compound, space group, case, functional, result
Pb₃CdS₄ (lead cadmium sulfide), Pmm2, -, r2SCAN, density 6.988 g/cm³; mean distance to the closest neighbouring atom 2.757 Å; lattice parameter a 4.185 Å; unit cell dimension b 11.63 Å; c-axis length 4.211 Å; mean distance between the cadmium site and the 4 closest atoms 2.680 Å
Ba₆Zn₂HgIn₃ intermetallic, Immm, shear strain of +4.5% between the [010] and [100] directions, r2SCAN, calculated band-gap energy 0.00 eV